LiYRhP (lithium yttrium rhodium phosphide) (F$\bar{4}$3m, no. 216) was studied in PET-MAD-S 1.6 (machine-learned potential), where its lowest ω$_{opt}$(Γ) (< 0 if imaginary) equals 120.5 cm-1.
AsIn$_3$S$_4$Zn (P1, no. 1) was studied in DFT-PBEsol, where its lowest ω$_{opt}$(Γ) (< 0 if imaginary) equals 65.91 cm-1.
Within MACE-MPA-0 (machine-learned potential), Mn2B (I4/mcm) (+2% biaxial strain in the (100) plane) is found to have a lowest ω$_{opt}$(Γ) (< 0 if imaginary) of 52.49 cm-1.
SnBr$_2$ (tin bromide) (C2/m, no. 12) was studied in rVV10, where its lowest ω$_{opt}$(Γ) (< 0 if imaginary) equals 24.30 cm-1.
Within DFT-PBEsol, O$_7$Si$_2$SnTi (C2, no. 5) is found to have a lowest ω$_{opt}$(Γ) (< 0 if imaginary) of 48.06 cm-1, a mean clamped-ion dielectric constant of 5.448 and a polarization-averaged long-wavelength refractive index of 2.334.
Rb$_2$AgInBr$_4$ (rubidium silver indium bromide) (P2/m, no. 10) was studied in MACE-MPA-0 (machine-learned potential), where its lowest ω$_{opt}$(Γ) (< 0 if imaginary) equals -33.80 cm-1.
Within DFT-PBEsol, NaYOsH$_6$ (sodium yttrium osmium hydride) (F$\bar{4}$3m, no. 216) (at a pressure of 12 GPa) is found to have a lowest ω$_{opt}$(Γ) (< 0 if imaginary) of 196.4 cm-1, a mean clamped-ion dielectric constant of 5.729, a polarization-averaged long-wavelength refractive index of 2.394 and a double refraction (n$_e$ − n$_o$) of 0.000.
Within PET-OMat-S (machine-learned potential), the Hf-Zr-Rh-Cu compound HfZr$_5$Rh$_4$Cu$_2$ (I4mm, no. 107) (+4.5% (110) biaxial strain, out-of-plane dimension fixed) is found to have a lowest ω$_{opt}$(Γ) (< 0 if imaginary) of -49.74 cm-1.
ZnIn4Sb4S (R3m) was studied in DFT-r2SCAN, where its lowest ω$_{opt}$(Γ) (< 0 if imaginary) equals -26.29 cm-1.
Within DFT-HSE06, HfAu2 (I4/mmm) (on the lattice of TiAu2) is found to have a lowest ω$_{opt}$(Γ) (< 0 if imaginary) of 123.7 cm-1.
Within DFT-PBEsol, NbW$_2$C (niobium tungsten carbide) (Cmcm, no. 63) is found to have a lowest ω$_{opt}$(Γ) (< 0 if imaginary) of 89.62 cm-1.
Within DFT-r2SCAN, the Au-Al compound Au$_2$Al (Cmc2$_1$, no. 36) is found to have a lowest ω$_{opt}$(Γ) (< 0 if imaginary) of 33.33 cm-1.
the Mg-Zr-Ru compound MgZrRu$_4$ (F$\bar{4}$3m, no. 216) was studied in DFT-r2SCAN, where its lowest ω$_{opt}$(Γ) (< 0 if imaginary) equals 57.68 cm-1.
Mg$_2$CdZnTe$_4$ (magnesium cadmium zinc telluride) (R3m, no. 160) was studied in PET-OMAD-S (machine-learned potential), where its lowest ω$_{opt}$(Γ) (< 0 if imaginary) equals 22.01 cm-1.
Within DFT-r2SCAN, As$_2$In$_3$S (P$\bar{3}$m1, no. 164) is found to have a lowest ω$_{opt}$(Γ) (< 0 if imaginary) of 65.27 cm-1.
Hf$_2$ScN (hafnium scandium nitride) (P6$_3$/mmc, no. 194) (uniaxial [11$\bar{2}$0] strain of +2.4%, laterally clamped) was studied in PET-OMAD-S (machine-learned potential), where its lowest ω$_{opt}$(Γ) (< 0 if imaginary) equals 35.32 cm-1.
Within DFT-PBEsol, the Zr-W-Pt compound Zr$_6$WPt (I4/mmm, no. 139) (at a pressure of 3 GPa) is found to have a lowest ω$_{opt}$(Γ) (< 0 if imaginary) of 102.6 cm-1.
Within DFT-r2SCAN, YMn2Pb2 (No. 139) (remark: not the ground state) is found to have a lowest ω$_{opt}$(Γ) (< 0 if imaginary) of 33.58 cm-1.
Within r2SCAN+D3(BJ), ClIO$_2$Tl$_2$ (Pmm2, no. 25) ((001)-plane biaxial strain: +1.2%) is found to have a lowest ω$_{opt}$(Γ) (< 0 if imaginary) of 26.99 cm-1.
Within PET-OMAD-S (machine-learned potential), CaLiAs (calcium lithium arsenide) (I4/mmm, no. 139) is found to have a lowest ω$_{opt}$(Γ) (< 0 if imaginary) of 81.67 cm-1.
Within DFT-HSE06, LaTaGe (lanthanum tantalum germanide) (P4/nmm, no. 129) is found to have a lowest ω$_{opt}$(Γ) (< 0 if imaginary) of 85.25 cm-1.
Within SevenNet-0 (machine-learned potential), AlIn$_4$P$_3$Sb$_2$ (Imm2, no. 44) (at a pressure of 2 GPa) is found to have a lowest ω$_{opt}$(Γ) (< 0 if imaginary) of 32.63 cm-1.
Within DFT-PBEsol, EuFLiS (P4/nmm, no. 129) is found to have a lowest ω$_{opt}$(Γ) (< 0 if imaginary) of 80.66 cm-1.
Within DFT-PBEsol, Cd$_5$SeTe$_4$ (R3m, no. 160) ((0001)-plane biaxial strain: -1%) is found to have a lowest ω$_{opt}$(Γ) (< 0 if imaginary) of 20.53 cm-1.